First-principles data

Within GGA-PBEsol, ordered Ga0.5Al0.5Bi (I-42d, no. 122) is found to have a shear modulus (VRH average) of 21.44 GPa, a Hill Young's modulus EH of 55.05 GPa, a single-crystal elastic constant C11 of 62.19 GPa, a single-crystal elastic constant C12 of 32.56 GPa, a single-crystal elastic constant C13 of 32.64 GPa and a single-crystal elastic constant C33 of 62.12 GPa.
Nb11Os (Immm) (at 12 GPa) was studied in GGA-PBEsol, where its lowest q = 0 optical phonon frequency ν_opt (minus sign if imaginary) equals 122.7 cm^-1.
TaMnFeSn (F-43m, no. 216) was studied in HISS, where its calculated energy band gap equals 1.74 eV.
Within GGA-PBEsol, Zr3Cu2NiGa3 (P-62m) is found to have a DOS near EF (about ±0.2 eV) of 0.491 states/eV per atom, a shear modulus (VRH average) of 77.84 GPa, a Hill Young's modulus EH of 197.9 GPa, a single-crystal elastic constant C11 of 234.1 GPa, a single-crystal elastic constant C12 of 84.33 GPa and a single-crystal elastic constant C13 of 114.1 GPa.
Within PET-OMat-S (machine-learned potential), TiAgZnAl (Pmmm, no. 47) (remark: without LO-TO splitting) is found to have a highest phonon wavenumber at q = 0 (without LO–TO splitting) of 302 cm^-1.
Within r²SCAN, Ba2CdO3 (Immm, no. 71) is found to have an electron band mass of 0.38 m₀.
BeCdGeS2O2 (C2) was studied in MACE-MPA-0+D3(BJ) (machine-learned potential), where its bulk modulus equals 76 GPa.
Within HSE, In2Al3GaP4Sb2 (Cm, no. 8) is found to have a formation enthalpy of -0.36 eV/atom.
Cs2MoOCl5 (I4mm, no. 107) was studied in PBEsol+U, where its total magnetic moment per atom equals 0.11 Bohr magnetons per atom.
Within r²SCAN, AcLuO3 (Cm) (remark: doubtful: the cell's symmetry or starting geometry may have kept it from a lower structure) is found to have a maximum phonon frequency at Γ (simulation cell) of 557.1 cm^-1 and an alloy formation enthalpy from the P-3m1 parent compounds Ac2O3 and Lu2O3 of 100.4 meV atom⁻¹.
Within PET-OMAD-S (machine-learned potential), CdSbP (I2_12_12_1, no. 24) is found to have a formation enthalpy of 0.00 eV/atom.
Mg2Si (Fm-3m) (-1.2% uniaxial strain along [001]) was studied in HSE, where its calculated lowest direct band-gap energy E_dir equals 2.541 eV, its E_strain equals 1.152 meV atom⁻¹ and its σ_uniaxial (tensile > 0) equals -1.450 GPa. In the lab, unstrained Mg2Si (fluorite, Fm-3m) shows a smallest direct gap of 2.1 eV (Γ15 to Γ1 transition, from optical spectra).
Within optPBE-vdW, TiZr2N (Immm, no. 71) (cell parameters taken from HfZr2N) is found to have a DOS near EF (about ±0.2 eV) of 0.710 states/eV per atom and an average vF of 2.915 10⁵ m/s.
Within rev-vdW-DF2, Ba4BiTeSBr (I-4m2, no. 119) is found to have a formation enthalpy of -1.79 eV/atom.
Within PET-OMAD-S (machine-learned potential), Hg4SSe2Te (C2/m, no. 12) is found to have a lowest q = 0 optical phonon frequency ν_opt (minus sign if imaginary) of -54.30 cm^-1.
Within PBEsol+DMFT, IrMnTe4 (P2/m, no. 10) is found to have a max. long-lived d moment (PM state) of 3.389 Bohr magnetons and a largest equal-time local magnetic moment of any d shell of 3.567 Bohr magnetons.
Within r²SCAN, CSi2 (C2/m) is found to have a formation enthalpy of 0.23 eV/atom.
In3GaAs2NSb (Cm, no. 8) was studied in r²SCAN, where its cell volume per atom equals 24.9 A^3/atom.
Within HSE, VIrSi (F-43m, no. 216) (remark: without LO-TO splitting) is found to have a highest phonon wavenumber at q = 0 (without LO–TO splitting) of 335 cm^-1.
Within PBEsol+D3(BJ), HgCd4SeTe4 (R3m, no. 160) (remark: doubtful: it includes the strain energy of another functional's geometry) is found to have a formation enthalpy of -0.24 eV/atom.
Within HSE12s, Pd2Ni4ZnCd5 (I4/mmm, no. 139) is found to have a cell volume per atom of 15.1 A^3/atom.
Within PBEsol+U, CeTaSbO (P4/nmm, no. 129) is found to have a DOS near EF (about ±0.2 eV) of 1.691 states/eV per atom, a spin polarisation near the Fermi level of 87.50 % and a maximum local spin moment of 0.623 Bohr magnetons.
Within rVV10, WTiN (P2/m, no. 10) (cell parameters taken from WMoN) is found to have a DOS near EF (about ±0.2 eV) of 0.643 states/eV per atom.
Within EAM (force field), ZrNiCuAl (P63mc) is found to have a bulk modulus of 106 GPa.